First-principles data

Task: estimate the B3LYP-D4/C-PCM result for the third transition state in the aqueous cleavage of the Si-N bond of Si(OSiH3)2(NH2)-NHSiH3 (a cluster model of silicon oxynitride) by water (helped by H3PO4) (3 further explicit waters, etchant at 1 mol/L, associative path; at this point: Si-O forms).
Answer: Si-N bond distance (bond to the leaving group) 1.939 Å, absolute value of the imaginary frequency 80 cm-1, d(Si–O) of the forming bond 2.655 Å and forming bond–leaving group bond angle 87 deg

Q: What does PBE0-D3(BJ) on r²SCAN+rVV10 geometries give for one NH3 molecule in amorphous carbon-doped silicon oxide (SiCOH) with a methyl/Si molar ratio of unity (represented by Si22C22O33H66) (remark: not checked against measurements; the glass is a bond-switching model; in some cells what the saddle joins is unconfirmed, or the barrier is only a lower bound for its path, or a lower path may be missing, or one of the path's saddles is unconfirmed, so the barrier may be too low, or the top is approximate, as no saddle converged, or the gas only turns or shifts at the saddle)?
A: The median permeation barrier over 5 cells (highest point on the lowest-barrier path through the glass, relative to the free gas) is 0.00 eV and the migration barrier from the lowest-energy site to the highest saddle point on the most favorable path through the glass, median across 5 simulation cells is 0.38 eV.

Task: estimate the r²SCAN with HSE06 band edges result for a lead atom occupying a zirconium lattice site in triclinic ordered Hf0.5Zr0.5O2 [P-1] (chemically ordered alloy).
Answer: ZPL position for hole capture by a center of charge -2 2.96 eV, structural relaxation energy after a defect of charge -2 captures a hole 0.84 eV, mean phonon energy ħω for hole capture at q = -2 64 meV, lower bound on the Huang–Rhys factor S for hole capture in charge state -2 13.2, classical activation energy for non-radiative capture of a hole by the defect with charge -2 1.34 eV and photoluminescence linewidth at 300 K for recombination of a valence-band hole with the defect in charge state -2 0.59 eV

Task: estimate the rev-vdW-DF2 result for the BH2OH adsorbate on Mo(111) (remark: this method missed its lab check).
Answer: binding energy to the surface (negative if bound) -1.91 eV and reaction energy to form it from the gases BH3, H2O and H2 -3.35 eV

Task: estimate the CCSD(T)//ωB97X-D3(BJ) result for the gas-phase dissociative ionization e⁻ + GeMeBr2 → GeBr2 + CH3⁺ + 2 e⁻ (remark: not checked against measurements).
Answer: thermochemical threshold Eth(0 K) 11.11 eV

Q: What does one-shot HSE06 on r²SCAN+rVV10 orbitals and geometries give for a free-standing (-111) film of 6 cation layers cut from monoclinic (P21/c) ZrO2 (bare, doped with 1 Ge for Zr per 44 Å² cell, dopants in the outermost cation layer) (remark: not checked against measurements; the k-mesh can miss a band edge)?
A: The IE (dopant-side face) is 7.47 eV, the ionisation potential of the surface furthest from the dopants is 7.61 eV, the surface electron affinity on the side of the slab closer to the dopants is 2.39 eV, the electron affinity χ on the far side of the film is 2.52 eV and the calculated bandgap (counting any surface states) is 5.08 eV.

Q: What does transition-state theory on RPBE give for an isolated Cu adatom on Co(0001) whose top layer contains Si at a fraction of 1/4 (remark: not checked against measurements; the added element's arrangement is assumed; only a scale, as the barrier is under 3 kT)?
A: The site-to-site jump frequency per path along the easiest direction at 100 °C is 1.1e+11 s⁻¹, the site-to-site jump frequency per path along the easiest direction at 250 °C is 2.4e+11 s⁻¹ and the site-to-site jump frequency per path along the easiest direction at 400 °C is 3.6e+11 s⁻¹.

Q: What does rev-vdW-DF2 give for the reaction CH2N* → CH2* + N* on Al/Co-terminated CoAl(110)?
A: The dTS(C-N), breaking bond is 2.07 Å, the TS imaginary mode frequency with a frozen slab (absolute value) is 375 cm-1, the total net Bader charge of the adsorbed species in the TS geometry is -2.09 e and the zero-point energy contribution to the forward activation barrier is -0.14 eV.

Task: estimate the RPBE-D3//r²SCAN+rVV10 result for SiMe3(NEt2) adsorbed on bare α-MoO3(010) (coverage 0.77 per nm², reacted: its Si on 1 O, rearranged, and in the adsorbate 1 Si-C bond opened and 1 C-N bond formed) (remark: not checked against measurements; electrons probably enter the slab's conduction band, so it's sensitive to the cell and method; other products may be lower).
Answer: reactive chemisorption energy, gas-phase reference (negative = exothermic) -1.95 eV

Q: What does transition-state theory on HSE06-D3(BJ)//r²SCAN+rVV10 give for the reaction O-H* + Mo(MeCp)(CO)2(NO) → O-Mo(CO)2(NO)* + MeCpH (Mo(MeCp)(CO)2(NO) = dicarbonyl(methylcyclopentadienyl)(nitrosyl)molybdenum) on Cu2O(100) with 5.6 bridging OH per 100 Å² (model for the native oxide on copper) (A = 1.43 nm², P = 10 Pa) (remark: r2SCAN+rVV10 missed its lab check on sticking probabilities)?
A: The Arrhenius activation energy of the reaction from the adsorbed state at 250 °C is 1.26 eV, the log k (base 10, k in s⁻¹) for the surface reaction from the adsorbed state at 250 °C is 0.2, the log10 kr (reverse reaction, kr in s⁻¹) at 250 °C is 10.1 and the lg of the reactive collision probability at the surface at 250 °C is -8.9.

Q: What does rev-vdW-DF2 give for solid Ga2(C10H22N2O2)(Me)4 (C10H22N2O2 has SMILES CC(C)(C)N([O-])CCN([O-])C(C)(C)C) (molecular solid crystallizing in C2/c, primitive cell containing 2 formula units)?
A: The ρ_calc is 1.418 g/cm³ and the unique-axis length is 7.459 Å.

Q: What does detailed balance with unit sticking on rev-vdW-DF2 give for H2O2 adsorbed on Ir(111) (remark: this method missed its lab check on binding energies)?
A: The log10 of the desorption rate constant in s⁻¹ at 200 °C is 9.1, the log10 of the desorption rate constant in s⁻¹ at 300 °C is 10.2 and the log10 of the desorption rate constant in s⁻¹ at 400 °C is 10.9.

Q: What does HISS give for N on O's site in β-Ga2O3 [C2/m] (on the O site with 3 Ga neighbours at a mean 1.87 Å, net spin 0 μB at charge +1 and 1 μB at charge 0) (remark: a lower electronic state was found; one vibration describes it poorly; such values missed their lab check)?
A: The HR factor, q = +1, starting at the q = 0 geometry is 31, the effective phonon energy ħΩ in charge state +1, along the +1/0 configuration coordinate is 86 meV and the effective phonon energy ħΩ in charge state 0, along the +1/0 configuration coordinate is 36 meV.

Task: estimate the r²SCAN result for a Ga atom (bonded to 4 O at 1.82 to 1.87 Å) (the higher in coupling of 2 such) in reduced-density amorphous InGaZnO4 (ρ = 5.24 g cm⁻³) (quenched structure 8, no defects) (remark: such values missed their lab check; a learned potential made the glass).
Answer: ⁷¹Ga quadrupole coupling constant (C_Q) 7.2 MHz and asymmetry ηQ of the quadrupole coupling tensor 0.23

Task: estimate the HSE06 on r²SCAN geometries result for an O atom (neighbours Ga at 1.84 Å (which has 4 O), In at 2.16 Å (3 O), In at 2.17 Å (5 O); 3.11 Å from the defect) at interstitial H (charge 0; as a hydroxyl; nearest metals Ga at 2.4 Å, Ga at 2.6 Å, In at 2.7 Å, In at 2.8 Å and Ga at 2.8 Å) in amorphous ternary oxide containing indium and gallium in a mole ratio of 1 to 1 (remark: a learned potential made the glass; this form is never the stable one in HSE06).
Answer: integrated s spin density within the atom's PAW sphere 0.006 electrons and p spin population ρp inside the atom's PAW sphere 0.058 electrons

Task: estimate the HSE06-D3(BJ)//r²SCAN+rVV10 result for the etch step (*Ge)3GeF + HF(g) → (*Ge)2GeF2 + *GeH (HF breaking the Ge-Ge back bond) on F-terminated Ge(111) (one F per surface Ge atom) (1.25 nm² surface cell) (remark: its k-points omit Γ, so the gap may be too wide).
Answer: calculated electronic band gap of the thin slab in the transition structure, with surface states included 1.73 eV and calculated gap between the highest occupied and lowest unoccupied levels of the thin slab with adsorbed products, including surface states 1.73 eV

Q: What does r²SCAN give for a free-standing 1.84 nm thick (110) film of CuAl2 [I4/mcm] (17 atomic layers, both faces Al-terminated and cut 1.35 Å above the next Al layer, with 4.9 N atoms/nm² adsorbed in an ordered layer on the top face, 300 K, current along [1-1-1]) (remark: not checked against measurements)?
A: The ballistic conductance normalised to width is 12.4 G₀/nm, the Sharvin conductance per unit cross section GSh/A is 0.525 ×10¹⁵ S/m², the (G_bal/A)/(G_bal/A)_bulk is 0.550, the bulk-normalized conductivity (CRTA, same τ as bulk) is 0.344 and the G_bal/G_bal,clean along the same crystal direction is 0.697.

Task: estimate the HSEsol result for B on Si's site next to interstitial Ni in diamond cubic Si [Fd-3m] (in its lowest form at each charge).
Answer: P_min (q = 0), lowest principal value of the elastic dipole tensor Pij (P > 0 for expansion) -10.1 eV, second-largest principal component of the elastic dipole tensor for charge state 0 (positive if the defect expands the lattice) -7.7 eV and elastic dipole tensor, max. principal value (q = 0, > 0 for expansion) -6.3 eV

Task: estimate the RPBE on r²SCAN geometries result for a tungsten atom occupying a scandium lattice site in cubic Al3Sc [Pm-3m] (remark: not checked against measurements).
Answer: W impurity formation energy, referenced to bulk W and bulk Sc 2.19 eV

Q: What does PBEsol (partly with r²SCAN force constants) + T-matrix give for a cobalt atom occupying an aluminum lattice site in sapphire (Al2O3) (net charge: -1, number of unpaired electrons: 3) (remark: not checked against measurements; the defect's scattering is probably a little low; a weak resonance can come from the cell's size; leaves out scattering by the defect's spin or reorientation)?
A: The phonon-scattering resonance frequency f_res is 5.2 THz.

Q: What does r²SCAN+rVV10 give for an O atom (in C4H12HfO4; bonded to C and Hf, and to Si of the surface) of reacted Hf(OMe)4 (inserted into a surface Ge-Si bond) on Si0.5Ge0.5(100)-(2×1) slab whose dimer atoms each carry one H (at a coverage of 0.82/nm²) (remark: one random arrangement of the alloy; other products may be lower)?
A: The O–C bond length is 1.46 Å, the O–Hf bond length is 2.29 Å, the O–Si(surf) bond length is 1.72 Å and the height along the surface normal, measured from the adsorbate-free slab's topmost heavy atom is 1.6 Å.

Task: estimate the scalar-relativistic CCSD(T) result for the strontium–tungsten neutral-atom pair in isolation (lowest-energy electronic solution found, vs. two non-interacting atoms) (remark: not checked against measurements; lacks spin-orbit coupling, which matters here; less sure, as one determinant describes the pair poorly).
Answer: interaction energy at a separation of 2.2 Å 1.481 eV

Task: estimate the optB86b-vdW on r²SCAN geometries result for interstitial Sn in Ti2N [P42/mnm] (remark: not checked against measurements).
Answer: dissolution energy of Sn, referenced to bulk Sn 5.90 eV

Q: What does r²SCAN+rVV10 give for La-doped wurtzite Al0.67Sc0.33N with La on 8.33% of cation sites (Al28Sc16La4N48 SQS (one configuration), (0001) film strained biaxially by -2%, homogeneous +P to -P or reverse switching through the layered hexagonal structure) (remark: this method missed its lab check; real films switch at far lower fields)?
A: The intrinsic coercive field for forward switching, from the steepest slope of the energy path is 41.7 MV/cm and the ideal coercive field from the steepest point of the switching energy profile, backward is 40.3 MV/cm.

Task: estimate the HISS + one-dimensional multiphonon theory with HSE06 coupling result for a carbon atom occupying a silicon lattice site complexed with an interstitial hydrogen atom in β-N4Si3 (net magnetization 1 μB (q = -2), 0 μB (q = -3), metastable geometry for q = -3) (remark: it has rearranged away from the named sites; one charge is never the lowest (negative U); the repulsion is overstated; such values missed their lab check badly, and real capture can be far faster).
Answer: direct multiphonon electron capture cross-section at 300 K, charge state -2 1.1e-19 cm²

Task: estimate the r²SCAN+rVV10 result for Mg and Si co-doped wurtzite AlN (16.7% and 16.7% of cation sites, respectively) ((0001) layer biaxially strained by +2%, one Al32Mg8Si8N48 quasirandom cell, no configurational averaging).
Answer: mass density ρ 3.142 g/cm³, effective IR-active phonon frequency for E ⊥ c 617 cm-1 and effective IR-active phonon frequency for E ∥ c 582 cm-1

Q: What does PBEsol ΔSCF on r²SCAN+rVV10 geometries give for a C atom (in C2H6In; bonded to 3 H and In, and to Ti of the surface) of reacted InMe3 (split into C2H6In (on Si and Ti) and CH3 (on Si)) on clean (001)-oriented C54 TiSi2 surface (at a coverage of 0.64/nm²) (remark: not checked against measurements; the thin slab distorts; the surface is metastable, as it has a lower form; other products may be lower)?
A: The chemical shift ΔEb of the C 1s core level, vacuum-referenced by adding the adsorbate-free surface's work function, relative to C bound to 3 H and In in an isolated In(CH3)3 molecule is -1.60 eV.

Task: estimate the CCSD(T)//PBE0-D3(BJ) result for the gas-phase reaction MoCl5(NMe2) → MoCl5 + NMe2 (remark: not checked against measurements).
Answer: bond dissociation energy at 298 K (as an enthalpy) 163.3 kJ mol⁻¹

Task: estimate the ωB97M-V/SMD//B3LYP-D4 result for the aqueous cleavage of the Si-O bond of SiF3-OB(OH)2 (a cluster model of borosilicate glass) by H3PO4 (3 further explicit waters, etchant at 1 mol/L, associative path) (remark: this method missed its lab check).
Answer: electronic energy of the entrance-channel complex relative to the separated-reactant asymptote -35.1 kJ mol⁻¹, relative electronic energy of TS1 (Si–O bond forming, separated reactants = 0) -41.6 kJ mol⁻¹, electronic energy change from the separated reactants to the first intermediate (adduct) -58.7 kJ mol⁻¹, electronic energy of the second transition state relative to the separated reactants (Si-O forms and H transfer) -40.9 kJ/mol, electronic energy of the second intermediate (adduct) relative to the isolated reactants -69.6 kJ mol⁻¹ and electronic energy of the third transition state (hydrogen transfer) with respect to the separated reactants -59.6 kJ mol⁻¹

Task: estimate the optB88-vdW//rev-vdW-DF2 result for the reaction Rh(CO)* → Rh* + CO* on Rh(111) precovered with 7.9 O per nm² (1.01 nm² cell) (remark: the same calculation in rev-vdW-DF2 missed its lab check on clean surfaces' barriers; the layer rearranges into a higher form than its reference, and a lower one may exist; the search may have missed a lower arrangement of the layer).
Answer: activation barrier relative to the adsorbed reactant 0.77 eV, transition-state energy relative to the separately adsorbed products 0.80 eV and change in transition-state energy from the clean surface, with both energies relative to the gas 1.41 eV

Q: What does r²SCAN+rVV10 give for the reaction Si-N + H2 → Si-H + H-N of one molecule with one Si-N bond in glassy Si2N2O (one representative scissile bond of 1.69 Å making angles of 90° and 156° at N, first shells: 1 O and 3 N around the attacked Si, 3 Si around the leaving N) (remark: not checked against measurements; a learned potential made the glass)?
A: The energy of the molecular precursor state relative to the gas-phase molecule plus the empty glass is 0.31 eV.

Task: estimate the HSE06 on r²SCAN geometries result for glide on (111) with slip vector 1/6[11-2] in cubic CdTe [F-43m] (glide set, free-hole concentration of 2×10²⁰ cm⁻³) (remark: not checked against measurements).
Answer: unstable stacking fault energy γ_usf with relaxation only normal to the slip plane 458 mJ/m² and γ-surface energy at the full slip vector, atoms relaxed only perpendicular to the slip plane 8.8 mJ/m²